First-principles data

LDA run on Lu2BiO2 (space group I4/mmm) finished: electronic DOS in a window of about ±0.4 eV centered on the Fermi energy = 0.116 states/eV per atom
r²SCAN run on Nb2Fe3Pt3 (space group Pmmm) finished: electronic DOS in a window of about ±0.4 eV centered on the Fermi energy = 0.520 states/eV per atom, spin polarization around the Fermi energy = -50.94 %, maximum local spin moment = 2.684 Bohr magnetons
AM05 run on Ta2Pd (space group P4/nmm) finished: electronic DOS in a window of about ±0.4 eV centered on the Fermi energy = 0.796 states/eV per atom
EV93 run on Ba2Cu2BiAs (space group P-3m1), 2/2 superlattice finished: electronic DOS in a window of about ±0.4 eV centered on the Fermi energy = 0.247 states/eV per atom
SG4 run on ScInSe2 (space group R3m) finished: electronic DOS in a window of about ±0.4 eV centered on the Fermi energy = 0.149 states/eV per atom
LDA run on ScTiCuAl3 (space group P-6m2), 2/2 superlattice finished: electronic DOS in a window of about ±0.4 eV centered on the Fermi energy = 0.624 states/eV per atom
r²SCAN run on BaLaLuO2 (space group Pmmn), 2 + 2 superlattice finished: electronic DOS in a window of about ±0.4 eV centered on the Fermi energy = 0.719 states/eV per atom
r²SCAN run on Ca2Ir3Pb (space group R-3m) finished: electronic DOS in a window of about ±0.4 eV centered on the Fermi energy = 0.807 states/eV per atom
HSE06 run on ScRuGa (space group Imma) finished: electronic DOS in a window of about ±0.4 eV centered on the Fermi energy = 0.480 states/eV per atom
WC run on PdNiSi (space group P4/nmm) finished: electronic DOS in a window of about ±0.4 eV centered on the Fermi energy = 0.179 states/eV per atom
r²SCAN run on ordered Ta0.5Nb0.5S2 (space group P-3m1), 2/2 superlattice finished: electronic DOS in a window of about ±0.4 eV centered on the Fermi energy = 0.488 states/eV per atom
r2SCAN+SOC run on HfRuGe (space group Pnma) finished: electronic DOS in a window of about ±0.4 eV centered on the Fermi energy = 0.349 states/eV per atom
mTASK run on AgInSe2 (space group R3m) finished: electronic DOS in a window of about ±0.4 eV centered on the Fermi energy = 0.120 states/eV per atom
BEEF-vdW run on CaPd2Al (space group Pmmn) finished: electronic DOS in a window of about ±0.4 eV centered on the Fermi energy = 0.382 states/eV per atom
HSE06 run on HfNbSi2C4 (space group Pm), 2/2 superlattice finished: electronic DOS in a window of about ±0.4 eV centered on the Fermi energy = 0.195 states/eV per atom
HSE06 run on GeAs (space group I4mm) finished: electronic DOS in a window of about ±0.4 eV centered on the Fermi energy = 0.211 states/eV per atom
LDA run on Mo4Co2CuNi (space group Pmm2), 1/1 superlattice finished: electronic DOS in a window of about ±0.4 eV centered on the Fermi energy = 0.856 states/eV per atom
LAK run on A15 Nb3Ge (space group Pm-3n) finished: electronic DOS in a window of about ±0.4 eV centered on the Fermi energy = 1.027 states/eV per atom
GGA-PBEsol run on LaDyCo4B2C2 (space group Amm2), 1/1 superlattice (remark: not the ground state) finished: electronic DOS in a window of about ±0.4 eV centered on the Fermi energy = 0.826 states/eV per atom, spin polarization around the Fermi energy = -51.48 %, maximum local spin moment = 4.677 Bohr magnetons
rev-vdW-DF2 run on NbS2 (space group P6_3mc) finished: electronic DOS in a window of about ±0.4 eV centered on the Fermi energy = 0.519 states/eV per atom
GGA-PBEsol run on Cr2Ga (space group I4/mmm) finished: electronic DOS in a window of about ±0.4 eV centered on the Fermi energy = 0.789 states/eV per atom, G_VRH = 105.8 GPa, C11 = 355.9 GPa, C12 = 149.4 GPa, C13 = 146.8 GPa, C33 = 303.2 GPa
TM run on YZrCo2Al (space group Imm2) finished: electronic DOS in a window of about ±0.4 eV centered on the Fermi energy = 0.966 states/eV per atom
mTASK run on YLuCr2O8 (space group I-4m2), 1/1 superlattice finished: electronic DOS in a window of about ±0.4 eV centered on the Fermi energy = 0.313 states/eV per atom, spin polarization around the Fermi energy = 100 %, maximum local spin moment = 1.188 Bohr magnetons
WC run on Sr4CdInSi2 (space group Pmm2), 1/1 superlattice finished: electronic DOS in a window of about ±0.4 eV centered on the Fermi energy = 0.590 states/eV per atom